We ran DFT-PBE on a (100) slab of ditantalum pentoxide (Cmmm) (t$_{film}$ = 3.9 Å) and found that its average nearest-neighbor distance ⟨d$_{NN}$⟩ is 1.889 Å, its slab thickness between the outermost nuclei is 2.246 Å and its smallest interatomic separation is 1.821 Å. We ran DFT-PBE on a (100) slab of Ni-Pt compound NiPt (C2/m) (t$_{film}$ = 17.4 Å) and found that its average nearest-neighbor distance ⟨d$_{NN}$⟩ is 2.598 Å, its slab thickness between the outermost nuclei is 15.32 Å and its smallest interatomic separation is 2.591 Å. We ran DFT-PBE on a (11$\bar{2}$0) slab of Sn$_2$GeSeTe$_2$ (P3m1) (t$_{film}$ = 6.5 Å) and found that its average nearest-neighbor distance ⟨d$_{NN}$⟩ is 2.740 Å, its slab thickness between the outermost nuclei is 4.401 Å and its smallest interatomic separation is 2.566 Å. When a film, in (10$\bar{1}$0) orientation, of tantalum molybdenum nitride (TaMoN$_2$) (roughly 8 Å in thickness, outermost N sites occupied by As) is calculated with DFT-PBE, the average nearest-neighbor distance ⟨d$_{NN}$⟩ is 2.231 Å, the height difference Δz between the highest and lowest atoms is 8.415 Å and the substituent–host NN distance in the slab is 2.706 Å. We ran DFT-PBE on the (100) surface of PtGe2 (Pnnm) (14.6 Å film) and found that its average nearest-neighbor distance ⟨d$_{NN}$⟩ is 2.498 Å, its slab thickness between the outermost nuclei is 13.73 Å and its smallest interatomic separation is 2.460 Å. When a film, in (110) orientation, of elemental tin (roughly 10 Å in thickness, outermost Sn sites occupied by Ge) is calculated with DFT-PBEsol, the average nearest-neighbor distance ⟨d$_{NN}$⟩ is 2.826 Å, the height difference Δz between the highest and lowest atoms is 7.640 Å and the substituent–host NN distance in the slab is 2.761 Å. We ran DFT-PBEsol on the (010) surface of InGaN2 (Cm) (10.1 Å film) and found that its average nearest-neighbor distance ⟨d$_{NN}$⟩ is 1.959 Å, its slab thickness between the outermost nuclei is 8.627 Å and its smallest interatomic separation is 1.840 Å. When the (010) surface of Pb3GeSn2 (Imm2) (20.9 Å film) is calculated with DFT-PBEsol, the average nearest-neighbor distance ⟨d$_{NN}$⟩ is 2.793 Å, the slab thickness between the outermost nuclei is 19.22 Å and the smallest interatomic separation is 2.706 Å. We ran PBE+D3(BJ) on a free-standing 2D crystal of pentascandium octachloride (C2/m) (N = 2 layers) and found that its average nearest-neighbor distance ⟨d$_{NN}$⟩ is 2.530 Å, its height difference Δz between the highest and lowest atoms is 12.01 Å and its average layer spacing d$_{avg}$ is 6.664 Å. We ran DFT (r2SCAN) on a (001) slab of titanium vanadium nitride (Ti$_2$VN$_3$) (I4/mmm) (t$_{film}$ = 18.8 Å) and found that its average nearest-neighbor distance ⟨d$_{NN}$⟩ is 2.046 Å, its slab thickness between the outermost nuclei is 16.96 Å and its smallest interatomic separation is 1.940 Å. We ran DFT-PBEsol on the (110) surface of TiNbCN (P4/mmm) (6.5 Å film) and found that its average nearest-neighbor distance ⟨d$_{NN}$⟩ is 2.102 Å, its slab thickness between the outermost nuclei is 4.598 Å and its smallest interatomic separation is 2.009 Å. When the (10-10) surface of Fe2Si (P-3m1) (13.5 Å film) is calculated with DFT-PBEsol, the average nearest-neighbor distance ⟨d$_{NN}$⟩ is 2.348 Å, the slab thickness between the outermost nuclei is 12.37 Å and the smallest interatomic separation is 2.322 Å. When a (100) slab of Al$_3$Ga$_2$PAs$_4$ (I$\bar{4}$m2) (t$_{film}$ = 8.0 Å) is calculated with DFT-PBEsol, the average nearest-neighbor distance ⟨d$_{NN}$⟩ is 2.410 Å, the slab thickness between the outermost nuclei is 6.684 Å and the smallest interatomic separation is 2.338 Å. When the (010) surface of SnGeSb2Te5 (Cm) (9.2 Å film) is calculated with DFT-PBEsol, the average nearest-neighbor distance ⟨d$_{NN}$⟩ is 2.864 Å, the slab thickness between the outermost nuclei is 6.845 Å and the smallest interatomic separation is 2.703 Å. We ran DFT-PBEsol on a (110) slab of hafnium titanium selenide (HfTiSe$_4$) (I4$_1$/amd) (t$_{film}$ = 9.3 Å) and found that its average nearest-neighbor distance ⟨d$_{NN}$⟩ is 2.432 Å, its slab thickness between the outermost nuclei is 8.940 Å and its smallest interatomic separation is 2.333 Å. When a (110) slab of antifluorite dimagnesium stannide (Fm$\bar{3}$m) (t$_{film}$ = 4.8 Å) is calculated with DFT-PBEsol, the average nearest-neighbor distance ⟨d$_{NN}$⟩ is 2.878 Å, the slab thickness between the outermost nuclei is 2.580 Å and the smallest interatomic separation is 2.878 Å. When a (010) slab of magnesium zinc oxide (MgZnO$_2$) (Cmmm) (t$_{film}$ = 3.9 Å) is calculated with DFT (LDA), the average nearest-neighbor distance ⟨d$_{NN}$⟩ is 1.893 Å, the slab thickness between the outermost nuclei is 2.706 Å and the smallest interatomic separation is 1.877 Å. When a (110) slab of Ru-Pt-Co-Al compound Ru$_2$PtCoAl$_2$ (P4mm) (t$_{film}$ = 8.2 Å) is calculated with DFT-PBE, the average nearest-neighbor distance ⟨d$_{NN}$⟩ is 2.480 Å, the slab thickness between the outermost nuclei is 6.535 Å and the smallest interatomic separation is 2.405 Å. When a (11$\bar{2}$0) slab of yttrium scandium indium nitride (YScInN$_3$) (P3m1) (t$_{film}$ = 5.0 Å) is calculated with DFT-PBE, the average nearest-neighbor distance ⟨d$_{NN}$⟩ is 2.150 Å, the slab thickness between the outermost nuclei is 3.446 Å and the smallest interatomic separation is 2.029 Å. When a (110) film of TaTiRu2 (about 9 Å thick, with Al for the outermost Ru) is calculated with DFT-PBE, the average nearest-neighbor distance ⟨d$_{NN}$⟩ is 2.678 Å, the height difference Δz between the highest and lowest atoms is 7.416 Å and the substituent–host NN distance in the slab is 2.736 Å. We ran DFT-PBE on a (11$\bar{2}$0) slab of cesium sodium fluoride (CsNaF$_2$) (R$\bar{3}$m) (t$_{film}$ = 7.6 Å) and found that its average nearest-neighbor distance ⟨d$_{NN}$⟩ is 2.393 Å, its slab thickness between the outermost nuclei is 7.208 Å and its smallest interatomic separation is 2.210 Å. We ran DFT-PBE on a (001) slab of Ti-Ag compound Ti$_2$Ag (I4/mmm) (t$_{film}$ = 12.1 Å) and found that its average nearest-neighbor distance ⟨d$_{NN}$⟩ is 2.858 Å, its slab thickness between the outermost nuclei is 9.993 Å and its smallest interatomic separation is 2.794 Å. We ran PBE+D3(BJ) on a free-standing 2D crystal of aluminium antimonide (R$\bar{3}$m) (thickness 1 layer) and found that its average nearest-neighbor distance ⟨d$_{NN}$⟩ is 2.785 Å, its height difference Δz between the highest and lowest atoms is 5.925 Å and its unit-cell edge length a is 3.428 Å. We ran DFT-PBE on a (11$\bar{2}$0) slab of Ga$_5$PAs$_4$ (R3m) (t$_{film}$ = 8.1 Å) and found that its average nearest-neighbor distance ⟨d$_{NN}$⟩ is 2.437 Å, its slab thickness between the outermost nuclei is 6.666 Å and its smallest interatomic separation is 2.349 Å. We ran DFT-PBEsol on a (110) slab of Fe-Co-Pt compound FeCo$_2$Pt (Pmmm) (t$_{film}$ = 8.4 Å) and found that its average nearest-neighbor distance ⟨d$_{NN}$⟩ is 2.456 Å, its slab thickness between the outermost nuclei is 6.364 Å and its smallest interatomic separation is 2.389 Å. When a (001) slab of Cd$_2$P$_3$I (C2/c) (t$_{film}$ = 3.7 Å) is calculated with DFT-PBEsol, the average nearest-neighbor distance ⟨d$_{NN}$⟩ is 2.429 Å, the slab thickness between the outermost nuclei is 2.307 Å and the smallest interatomic separation is 2.196 Å. We ran r2SCAN+D3(BJ) on a free-standing 2D crystal of Ga$_2$SeS (P3m1) (N = 4 layers) and found that its average nearest-neighbor distance ⟨d$_{NN}$⟩ is 2.392 Å, its height difference Δz between the highest and lowest atoms is 28.34 Å and its average layer spacing d$_{avg}$ is 7.892 Å. We ran DFT-PBEsol on the (110) surface of NiCu5 (P4/mmm) (5.3 Å film) and found that its average nearest-neighbor distance ⟨d$_{NN}$⟩ is 2.461 Å, its slab thickness between the outermost nuclei is 3.506 Å and its smallest interatomic separation is 2.423 Å. When a (0001) slab of β-tritin tetranitride (t$_{film}$ = 5.2 Å) is calculated with DFT-PBE, the average nearest-neighbor distance ⟨d$_{NN}$⟩ is 2.024 Å, the slab thickness between the outermost nuclei is 4.684 Å and the smallest interatomic separation is 1.958 Å. When a (11$\bar{2}$0) slab of gallium aluminum antimonide (GaAl$_2$Sb$_3$) (P3m1) (t$_{film}$ = 4.4 Å) is calculated with DFT-PBE, the average nearest-neighbor distance ⟨d$_{NN}$⟩ is 2.644 Å, the slab thickness between the outermost nuclei is 2.791 Å and the smallest interatomic separation is 2.642 Å. We ran DFT-PBEsol on the (100) surface of Pt2Si (I4/mmm) (3.9 Å film) and found that its average nearest-neighbor distance ⟨d$_{NN}$⟩ is 2.409 Å, its slab thickness between the outermost nuclei is 1.946 Å and its smallest interatomic separation is 2.409 Å. When a free-standing 2D crystal of 1T-hafnium(IV) selenide (P$\bar{3}$m1) (N = 4 layers) is calculated with PBE+D3(BJ), the average nearest-neighbor distance ⟨d$_{NN}$⟩ is 2.667 Å, the height difference Δz between the highest and lowest atoms is 21.42 Å and the average layer spacing d$_{avg}$ is 6.083 Å.